Simulation summary

crystal & symmetry & case & functional & calculated band gap [eV] \\
\hline
Co1 Mo1 Si1 & P$\bar{6}$2m & under uniaxial strain of +1.5% in the [11$\bar{2}$0] direction & PW91 & 0.00 \\